DFT results

formula  case  theory  remark  result
Si$_{4}$O$_{5}$N$_{2}$/Si(001) interface  Si dangling bond (backed by three Si, a model of the Pb1 centre) near the interface, 1.0 Å into the Si from interface 2, total charge 0, reaction: Si• + H2O → Si-OH + H  DFT-HSE06  one path at one site in one model; the bonds that change differ from those named; the released atom ends up bonded, not free; not checked against measurements  energy at the top of the minimum-energy path relative to the unreacted neutral dangling bond and isolated H$_{2}$O 1.28 eV; final-state energy, E$_{FS}$, with the bare neutral dangling bond and H$_{2}$O in the gas phase as the energy zero 0.81 eV
Ga dangling bond with two As and one O back-bond near the Al$_{2}$O$_{3}$/Ga-terminated GaAs(001) interface  0.5 Å into the GaAs from interface 2, the lower cation-terminated (001) face of GaAs against Al2O3, total charge 0, reaction: Ga• + H2O → Ga-OH + H  DFT-r2SCAN  one path at one site in one model; the released atom ends up bonded, not free; not checked against measurements  energy at the top of the minimum-energy path relative to the unreacted neutral dangling bond and isolated H$_{2}$O 0.39 eV
a Si dangling bond (backed by two O and one Ge) near the interface of SiO2 on Ge(001)  1.1 Å into the amorphous SiO2 from interface 2, total charge 0, reaction: Si• + H2O → Si-OH + H  r²SCAN+rVV10  one path at one site in one model; the released atom ends up bonded, not free; more than one step, with one saddle converged; not checked against measurements  energy at the top of the minimum-energy path relative to the unreacted neutral dangling bond and isolated H$_{2}$O -0.14 eV
Si dangling bond bonded to two O atoms and one Si atom near the interface between SiO$_{2}$ and Si(110)  1.4 Å into the amorphous SiO2 from interface 1, total charge 0, reaction: Si• + H2O → Si-OH + H  DFT-r2SCAN  one path at one site in one model; the released atom ends up bonded, not free; an end point may not be fully relaxed; more than one step, with one saddle converged; not checked against measurements  energy at the top of the minimum-energy path relative to the unreacted neutral dangling bond and isolated H$_{2}$O 0.14 eV
near-interface dangling-bond defect on a Si atom bonded to three O atoms, in SiO$_{2}$ on the polar (0001)/(000-1) surfaces of 4H-SiC  4.6 Å into the amorphous SiO2 from interface 1, the Si face, (0001), of 4H-SiC against SiO2, total charge 0, reaction: Si• + H2O → Si-OH + H  RPBE  one path at one site in one model; a higher saddle may be missing; more than one step, with one saddle converged; not checked against measurements  energy at the top of the minimum-energy path relative to the unreacted neutral dangling bond and isolated H$_{2}$O 0.60 eV
threefold-coordinated Si atom with one dangling bond and three Si neighbours, near the interface between Al$_{2}$O$_{3}$ and Si(001)  0.9 Å into the Si from interface 1, the upper (001) face of Si against Al2O3, total charge 0, reaction: Si• + H2O → Si-OH + H  HISS  one path at one site in one model; the bonds that change differ from those named; the released atom ends up bonded, not free; not checked against measurements  energy at the top of the minimum-energy path relative to the unreacted neutral dangling bond and isolated H$_{2}$O 0.32 eV; final-state energy, E$_{FS}$, with the bare neutral dangling bond and H$_{2}$O in the gas phase as the energy zero -1.84 eV